We ran EAM (force field) on Ti5MoFe6 (Immm) and found that its volume is 14.0 Å³/atom.